DFT results

Task: estimate the HSE06 result for a vacancy of Ge next to a vacancy of Ge in diamond-cubic Ge in Fd-3m (in its lowest form at each charge) (remark: the spin is unsure).
Answer: (-2/-3) charge transition level above the VBM at -1.5% hydrostatic volume change 0.632 eV, (-2/-3) charge transition level above the VBM at +1.5% hydrostatic volume change 0.621 eV, ε(-2/-3) − E_VBM at -2% (001) biaxial strain, lowest-energy orientation 0.449 eV, ε(-2/-3) − E_VBM at +2% (001) biaxial strain, lowest-energy orientation 0.391 eV, (-2/-3) charge transition level above the VBM at -1% strain under uniaxial stress along [110], most favorable defect orientation 0.517 eV and (-2/-3) charge transition level above the VBM at +1% strain under uniaxial stress along [110], most favorable defect orientation 0.576 eV

Task: estimate the r²SCAN+rVV10 result for the band of the O-H stretch of hydrogen-bonded OH bonded to two Hf (one mode per cell) at the reacting site before the step O-H* + MoO2Cl2 → O-MoO2Cl* + HCl on a-HfO2 surface at a coverage of 6.7 OH/nm² (1.2 nm² surface cell) (remark: not checked against measurements; one small patch, and a learned potential made the glass).
Answer: infrared intensity per cell for polarization perpendicular to the surface 9.8 km/mol

Task: estimate the HSE06 on r²SCAN geometries result for bulk InAs (F-43m) in which 3.12% of the arsenic sites are occupied by chlorine (impurity density 5.6×10²⁰ cm⁻³) (periodic array of neutral dopants, at the undoped r2SCAN+rVV10 lattice, site symmetry mm2, no spin-orbit coupling) (remark: not checked against measurements; the host is distorted throughout the cell).
Answer: valence-band shift ΔEv relative to the undoped crystal, aligned at the host cores -0.058 eV, unfolded weight at the valence band edge Ev 88 % and Cl character at the top of the valence band 0.6 %

Q: What does transition-state theory on RPBE with PBEsol's prefactor give for a single V adatom on the V(110) surface (remark: the same calculation in r2SCAN+rVV10 missed its lab check on barriers; functionals disagree on its spin; the slab's magnetism may be an artefact; only a scale, as the barrier is under 3 kT)?
A: The per-path rate constant for hopping in the lowest-barrier direction at 250 °C is 2.6e+11 s⁻¹ and the per-path rate constant for hopping in the lowest-barrier direction at 400 °C is 4.4e+11 s⁻¹.

Task: estimate the r²SCAN molecular dynamics result for the recoil ejection of Al from the surface of reconstructed OH-terminated a-Al2O3 surface (Al sitting 3.04 Å below the top atom, 4-fold coordinated to substrate O, one run after a 20.33 eV kick straight out along the normal, lateral cell area 1.11 nm², 0 K) (remark: a learned potential made the glass).
Answer: potential energy change ΔV at 42.95 fs along the trajectory 14.79 eV, potential energy change ΔV at 53.45 fs along the trajectory 15.58 eV, potential energy change ΔV at 64.81 fs along the trajectory 16.47 eV and potential energy change ΔV at 78.26 fs along the trajectory 17.07 eV

Q: What does HSE06 give for the complex formed by an Y-on-Hf substitution and a F-on-O substitution (Y(Hf)–F(O)) in hafnon (HfSiO4) (charge +1, spin 1/2, about Cs symmetry, nucleus: Y with 7 O at 2.16 to 2.45 Å and 1 F at 2.30 Å, part of the defect, 2.45 Å from the atom with the most spin)?
A: The net spin within the atom's Voronoi cell is -0.005 electrons, the PAW-sphere s spin population of the atom is -0.001 electrons, the p-orbital spin population in the atom's PAW sphere is -0.003 electrons and the d-orbital spin population in the atom's PAW sphere is -0.006 electrons.

Q: What does HSE06 on r²SCAN geometries give for N-site H at an a-type TED in hexagonal GaN in P63mc (Burgers vector 1/3⟨11-20⟩, line along [0001], glide plane (1-100), core structure: 8 ring, one defect per 10.4 Å of line) (remark: not checked against measurements)?
A: The stable q (core site, EF − EV = Eg/2) is 0.00 e, the ground-state charge of the defect in bulk material away from the dislocation, EF at the middle of the band gap is 2 e, the (+2/+1) transition level above the bulk valence band maximum for the defect at the dislocation core is 1.30 eV, the (+1/0) transition level above the bulk valence band maximum for the defect at the dislocation core is 1.43 eV, the (0/-1) transition level above the bulk valence band maximum for the defect at the dislocation core is 2.50 eV and the (-1/-2) transition level above the bulk valence band maximum for the defect at the dislocation core is 2.59 eV.

Task: estimate the HSE06 on r²SCAN geometries result for an O atom (bonded to 2 In and 1 Ga; 3.29 Å from the defect) at interstitial H (charge -1; as H on metal; nearest metals Ga at 1.7 Å, In at 2.1 Å, Zn at 3.5 Å, Ga at 3.6 Å and Ga at 3.8 Å) in amorphous InGaZnO_x (In/Ga/Zn molar ratio 1/2/1) (remark: such values missed their lab check; a learned potential made the glass; usually not the lowest form at this charge; includes a lasting rearrangement of the glass).
Answer: ¹⁷O quadrupole coupling constant (C_Q) 5.31 MHz

Q: What does HISS give for an O vacancy with added F near the interface of Al2O3 on GaN(0001) (1.1 Å into the amorphous Al2O3 from interface 2, the N face, (000-1), of GaN against Al2O3) (remark: one site in one model; not checked against measurements)?
A: The energy released on binding a free F atom, with the defect in charge state +1 both before and after is 7.24 eV.

Q: What does HSE06 on r²SCAN geometries give for an O atom (bonded to 1 In and 2 Ga; 3.84 Å from the defect) at interstitial H (charge -1; as a hydroxyl; nearest metals Zn at 2.2 Å, In at 2.4 Å, In at 2.6 Å, In at 2.8 Å and Ga at 3.3 Å) in amorphous InGaZnO_x (In/Ga/Zn molar ratio 2/3/1) (remark: such values missed their lab check; a learned potential made the glass; metals trap two of the electrons, and in HSE06 such forms are almost never as stable as charge +1)?
A: The ¹⁷O quadrupole coupling constant (C_Q) is 5.62 MHz.

Q: What does r2SCAN give for an O atom (neighbours Zn at 1.86 Å (which has 3 O), In at 2.12 Å (4 O), In at 2.15 Å (6 O); 2.6 Å from the defect) at an O vacancy with one H 2.6 Å away (charge -1; as H on metal; the missing O was bonded to 3 In; the metals nearest to the vacant site are In at 1.9 Å, In at 2.2 Å, In at 2.3 Å, In at 2.9 Å and Zn at 3.2 Å) in amorphous In-Ga-Zn oxide (In:Ga:Zn = 10:1:1) (remark: not checked against measurements; a learned potential made the glass; it may ionize in a larger cell; metals trap two of the electrons, and in HSE06 such forms are almost never as stable as charge +1; without the cell's charged background, about 0.2 eV higher per unit of positive charge; with the core hole its sign may differ)?
A: The initial-state O 1s core-level shift (CLS) from the mean O binding energy in the defect-free film is -0.54 eV and the initial-state ΔBE(O 1s) vs. the same atom without the defect is -0.80 eV.

Task: estimate the HSE06 ΔSCF result for an added Ga atom (bonded to 3 Ga at 2.37 to 2.38 Å and 1 Al at 2.39 Å; 5.0 Å into the Al0.25Ga0.75As from the interface) at Ga on As's site (charge -2; 5.0 Å into the Al0.25Ga0.75As from the interface) in a stack of pseudomorphic Al0.25Ga0.75As on GaAs(001) (remark: atoms' shifts narrowly missed their lab check; one small model of the interface; the alloy is an ordered stand-in; includes this model's interface dipole).
Answer: Ga 2p XPS chemical shift relative to the average binding energy inside defect-free GaAs -2.62 eV

Task: estimate the r²SCAN+rVV10//rev-vdW-DF2 result for RhCl(CO)2* dissociation into RhCl(CO)* and CO* on Rh(211) with 7.5 preadsorbed NH per nm² (supercell area of 1.07 nm²) (remark: the same calculation in rev-vdW-DF2 missed its lab check on clean surfaces' barriers; the layer rearranges into a higher form than its reference, and a lower one may exist; the slab's lower magnetic state isn't used).
Answer: ETS relative to the gas-phase reactant -3.51 eV and ΔETS relative to the clean surface (gas-phase reference for both) 1.37 eV

Task: estimate the ωB97M-V/SMD//B3LYP-D4 result for Si-O bond breaking by HF2⁻(aq) in SiO2 modeled as a Si(OH)2F-OSiH3 cluster (associative path, 1 extra explicit water, 1 M etchant) (remark: this method missed its lab check; with so few waters the barrier may be far off).
Answer: Gibbs free energy barrier at 25 °C (largest rise from the reactants or any preceding minimum) 31.7 kJ/mol, log10 of the Eyring rate constant per bond (s⁻¹) at 25 °C and 1 M etchant 7.2 and base-10 logarithm of the second-order rate constant per bond in L/(mol·s) from the Eyring equation at 25 °C and infinite dilution 7.2

Q: What does transition-state theory on rev-vdW-DF2 with r²SCAN+rVV10's prefactor give for a single Pb adatom on clean TaC(100) (remark: the same calculation in r2SCAN+rVV10 missed its lab check on barriers)?
A: The per-path rate constant for hopping in the lowest-barrier direction at 25 °C is 8400 s⁻¹, the per-path rate constant for hopping in the lowest-barrier direction at 100 °C is 340000 s⁻¹, the per-path rate constant for hopping in the lowest-barrier direction at 250 °C is 2.3e+07 s⁻¹ and the per-path rate constant for hopping in the lowest-barrier direction at 400 °C is 2.3e+08 s⁻¹.

Q: What does harmonic transition-state theory on rev-vdW-DF2 give for the W(110) surface reaction step Al(CH3)3(s) + WO2Cl2(s) → Al(CH3)3Cl(s) + WO2Cl(s), with (s) denoting an adsorbed surface species (remark: this method missed its lab check on barriers; a pose with a barely broken bond is lower; close to its periodic image, so may depend on the cell's size; only an estimate, as no saddle converged; further bonds break past the saddle)?
A: The log10 k_fwd (s⁻¹ per site, unit coverages) at 200 °C is -4.7, the log10 k_fwd (s⁻¹ per site, unit coverages) at 300 °C is -1.5 and the log10 k_fwd (s⁻¹ per site, unit coverages) at 400 °C is 0.7.

Task: estimate the PBE0-D3(BJ)//ωB97X-D3(BJ) result for the protonolysis reaction MoBr4 + (CH3)3CNH2 → Mo((CH3)3CNH)Br3 + HBr in the gas phase (remark: the same calculation in ωB97M-V missed its lab check on activation energies).
Answer: ΔH‡(298 K) relative to separated reactants on the triplet surface 27.5 kJ/mol

Task: estimate the HSE06 result for a V_O–2F complex near the SiO2/GaN(1-100) interface (0.7 Å from interface 1 on the amorphous SiO2 side) (remark: one site in one model; not checked against measurements).
Answer: energy of reaction for passivation, with the atomic chemical potential fixed by F2 molecules and EF at the centre of the GaN band gap (negative if energy is released) -7.70 eV and passivation reaction energy (negative if exothermic) from 2 HF, releasing H2 (Fermi level at mid-gap of GaN) -1.89 eV

Q: What does r²SCAN+rVV10//rev-vdW-DF2 give for tmeda adsorbed on Co/Si-terminated CoSi2(110) (tmeda: tetramethylethylenediamine) (remark: the same calculation in rev-vdW-DF2 missed its lab check on binding energies)?
A: The ΔG of adsorption at 200 °C and a pressure of 10 Pa, harmonic adsorbate model is -0.13 eV, the ΔG of adsorption at 300 °C and a pressure of 10 Pa, harmonic adsorbate model is 0.18 eV and the ΔG of adsorption at 400 °C and a pressure of 10 Pa, harmonic adsorbate model is 0.48 eV.

Q: What does r²SCAN-D4/SMD//B3LYP-D4 give for the aqueous cleavage of the Si-B bond of SiH2(OH)-BH3⁻ (a cluster model of boron-doped silicon) by acid hydrolysis with H3O⁺ (3 extra explicit H2O, [etchant] = 1 M, direct route, no adduct) (remark: this method missed its lab check; probably too high, as the hydronium must stay beside the bond)?
A: The G_rel of the reactant complex (RC) at 25 °C, with the infinitely separated reactants set to zero is 11.0 kJ/mol, the ΔG(TS1) vs. separated reactants (H transfer, 25 °C) is 59.5 kJ/mol, the Gibbs free energy of the intermediate (bond intact) relative to the separated reactants at 25 °C is -1.2 kJ/mol, the relative free energy of the second TS (reference: separated reactants), Si–O bond forming as the Si–B bond breaks, 25 °C is 13.9 kJ/mol and the product-complex free energy at 25 °C, referenced to the free reactants is -68.5 kJ/mol.

Task: estimate the r2SCAN result for Mo_i in amorphous ZrSiO4 (q = 0, average of the lowest-energy sites of the cells) (remark: this method missed its lab check; a learned potential made the glass).
Answer: distance between Mo and the closest atom 2.05 Å

Q: What does LAK on r²SCAN geometries give for an O atom (bonded to 4 In at 2.11 to 2.26 Å) in amorphous In-Zn oxide (In:Zn = 2:1) (defect-free, quenched sample 5) (remark: such values missed their lab check; a learned potential made the glass)?
A: The ¹⁷O quadrupole coupling constant (C_Q) is 1.33 MHz.

Task: estimate the PBEsol (partly with r²SCAN force constants) + T-matrix and Boltzmann transport result for interstitial N in bixbyite In2O3 in Ia-3 (charge +3, no free-carrier scattering, 1e20 defects/cm³) (remark: the same calculation in r2SCAN missed its lab check on dopants that give free carriers; the defect's scattering is probably a little low; rough, as an atom is too loosely held to be harmonic).
Answer: κ_lat(200 K) 12.9 W/(m K), κ_lat(400 K) 6.99 W/(m K) and κ_lat(600 K) 5.05 W/(m K)

Task: estimate the r²SCAN on HSE06 geometries result for the complex formed by a Zr-on-Al substitution and an O-on-N substitution (Zr(Al)–O(N)) in wurtzite AlN in P63mc (charge -1, spin 1/2, about Cs symmetry, nucleus: Zr with 1 O at 2.11 Å and 4 N at 2.11 to 2.80 Å, part of the defect and with the most spin).
Answer: net spin within the atom's Voronoi cell 0.488 electrons